DFT results

When Hg on Si's site in 4H-SiC (space group P63mc) (in its lowest form at each charge) is calculated with r²SCAN (remark: not checked against measurements), the relaxation volume of the defect with charge -1, electron chemical potential at the VBM is 11.6 Å3, the defect relaxation volume in charge state -1 at E_F = E_CBM is 11.2 Å3, the strain derivative of the defect formation energy, dE_f/dε, for biaxial tension in the (001) plane, q = -1, E_F at the VBM is -231 meV/%, the lowest slope of formation energy vs. tensile strain among defect orientations, uniaxial stress along [100], charge -1, Fermi level at the valence band maximum is -135 meV/% and the max. dE_f/dε over orientations (uniaxial stress ∥ [100], tensile ε > 0, q = -1, E_F = E_VBM) is -71 meV/%.
We ran DD-r2SCAN on the O_{C}–O_{C} center in cubic diamond (C) (minimum-energy configuration at every charge state) and found that its relaxation volume of the defect with charge +1, electron chemical potential at the VBM is 4.2 Å3, its defect relaxation volume in charge state +1 at E_F = E_CBM is 5.1 Å3, its lowest (most negative or least positive) strain derivative of the formation energy among defect orientations, (001) biaxial tension, charge state +1, Fermi level at the valence band maximum is -289 meV/%, its (dE_f/dε_∥)_max over orientations, (001) biaxial strain, tension positive, q = +1, E_F = E_VBM is -84 meV/%, its lowest slope of formation energy vs. tensile strain among defect orientations, uniaxial stress along [110], charge +1, Fermi level at the valence band maximum is -169 meV/% and its max. dE_f/dε over orientations (uniaxial stress ∥ [110], tensile ε > 0, q = +1, E_F = E_VBM) is 85 meV/%.
When a Cd_{Si} center in alpha-quartz SiO2 (space group P3221, #154) (minimum-energy configuration at every charge state) is calculated with DD-r2SCAN (remark: not checked against measurements), the relaxation volume of the defect with charge -1, electron chemical potential at the VBM is 25.7 Å3 and the defect relaxation volume in charge state -1 at E_F = E_CBM is 5.0 Å3.
When a S_{Rh} center in Rh (space group Fm-3m, #225) is calculated with r²SCAN (remark: the same calculation in PBEsol missed its lab check), the relaxation volume is 2.2 Å3, the rate of change of formation energy with (111) in-plane biaxial tensile strain is -56 meV/%, the strain derivative of the defect formation energy for uniaxial stress along [100] (tensile strain positive), minimum over defect orientations is -35 meV/% and the highest slope of formation energy vs. tensile strain among defect orientations, uniaxial stress along [100] is -5 meV/%.
When interstitial Zn in diamond cubic Si (space group Fd-3m) (in its lowest form at each charge) is calculated with DD-r2SCAN, the relaxation volume of the defect with charge +2, electron chemical potential at the VBM is 10.5 Å3, the defect relaxation volume in charge state +2 at E_F = E_CBM is 5.0 Å3, the strain derivative of the defect formation energy, dE_f/dε, for biaxial tension in the (001) plane, q = +2, E_F at the VBM is -82 meV/% and the first derivative of the defect formation energy with respect to tensile strain, [110] uniaxial stress, q = +2, Fermi level pinned at the top of the valence band is -38 meV/%.
We ran HSE06 on Hf on Ge's site in alpha-quartz GeO2 (space group P3121) (in its lowest form at each charge) (remark: not checked against measurements) and found that its relaxation volume of the defect with charge +1, electron chemical potential at the VBM is 15.1 Å3 and its defect relaxation volume in charge state +1 at E_F = E_CBM is 24.1 Å3.
When Li on Ga's site next to O on N's site in wurtzite GaN (space group P63mc) (in its lowest form at each charge) is calculated with r²SCAN (remark: not checked against measurements), the relaxation volume of the defect with charge -1, electron chemical potential at the VBM is 0.0 Å3, the defect relaxation volume in charge state -1 at E_F = E_CBM is -5.7 Å3, the strain derivative of the defect formation energy, dE_f/dε, for biaxial tension in the (001) plane, q = -1, E_F at the VBM is 14 meV/%, the lowest slope of formation energy vs. tensile strain among defect orientations, uniaxial stress along [100], charge -1, Fermi level at the valence band maximum is 3 meV/% and the max. dE_f/dε over orientations (uniaxial stress ∥ [100], tensile ε > 0, q = -1, E_F = E_VBM) is 9 meV/%.
When the H_{i}–v_{Mg} center in rock-salt MgO (minimum-energy configuration at every charge state) is calculated with HSE06 (remark: not checked against measurements), the relaxation volume of the defect with charge 0 is 2.1 Å3.
When Al on Hf's site next to interstitial Li in monoclinic HfO2 (space group P21/c) (in its lowest form at each charge) is calculated with DD-r2SCAN (remark: not checked against measurements), the relaxation volume of the defect with charge +1, electron chemical potential at the VBM is -1.6 Å3 and the defect relaxation volume in charge state +1 at E_F = E_CBM is -0.3 Å3.
We ran r²SCAN on the Mg_{Al}–F_{O} center in α-Al2O3 (minimum-energy configuration at every charge state) (remark: not checked against measurements) and found that its relaxation volume of the defect with charge 0 is 4.7 Å3, its rate of change of formation energy with (001) in-plane biaxial tensile strain at charge 0 is -121 meV/%, its strain derivative of the defect formation energy for uniaxial stress along [100] (tensile strain positive), charge state 0, minimum over defect orientations is -66 meV/% and its maximum ∂E_form/∂ε over orientations, uniaxial tension along [100] with lateral relaxation, charge state 0 is -19 meV/%.
We ran r²SCAN on a Be_{Al} center in face-centered cubic Al (remark: the same calculation in PBEsol missed its lab check) and found that its relaxation volume is -6.6 Å3, its rate of change of formation energy with (111) in-plane biaxial tensile strain is 45 meV/% and its strain derivative of the defect formation energy under uniaxial tension along [100] is 13 meV/%.
When a Si_{i} center in beta-Si3N4 (space group P63/m, #176) (minimum-energy configuration at every charge state) is calculated with HSE06 (remark: the spin is unsure; not checked against measurements), the relaxation volume of the defect with charge 0 is 5.2 Å3, the rate of change of formation energy with (001) in-plane biaxial tensile strain at charge 0 is -139 meV/%, the strain derivative of the defect formation energy for uniaxial stress along [100] (tensile strain positive), charge state 0, minimum over defect orientations is -139 meV/% and the maximum ∂E_form/∂ε over orientations, uniaxial tension along [100] with lateral relaxation, charge state 0 is 58 meV/%.